Computed values

r2SCAN, for the best-conducting or the mean polarisation run on Fe5Co2 [R-3m] (remark: above a zero of ε1 at 2.27 eV that is too damped to count) finished: energy of the lowest plasmon for the best-conducting or the mean polarisation = 7.06 eV
r2SCAN run on La3BeCrS7 [P63] (remark: without scattering by spins) finished: lattice thermal conductivity along a at 300 K by the Boltzmann equation in r2SCAN = 1.93 W/(m K), lattice thermal conductivity along b at 300 K by the Boltzmann equation in r2SCAN = 1.93 W/(m K), lattice thermal conductivity along c at 300 K by the Boltzmann equation in r2SCAN = 3.60 W/(m K), mean lattice thermal conductivity with one isotope of each element at 300 K by the Boltzmann equation in r2SCAN = 2.52 W/(m K), lattice thermal conductivity in its best direction at 300 K by the Boltzmann equation in r2SCAN = 3.60 W/(m K)
r2SCAN run on Y5Si3H [P63/mcm] finished: bulk modulus = 81 GPa
r2SCAN+U run on Cr2(PO4)(P2O7) [C2/c] finished: shear modulus = 56 GPa, Young's modulus = 139 GPa
r2SCAN run on Cs2GeF6 [Fm-3m] finished: formation energy = -3.02 eV per atom
r2SCAN+rVV10 run on AlSiCN [P3m1] finished: lattice thermal conductivity in its best direction at 300 K by the Boltzmann equation in r2SCAN = 345.18 W/(m K), rise in the lattice thermal conductivity in r2SCAN with dispersion forces at 300 K with one isotope of each element = 2.67 %
r2SCAN run on NaCl-type ZrAs finished: density = 6.78 g/cm³, energy above competing phases = 65 meV/atom, cohesive energy = 5.55 eV/atom, states at Fermi level = 0.50 per eV per atom
HSE06 run on NaCa2LaF8 [I4/mmm] finished: computed least direct gap = 9.21 eV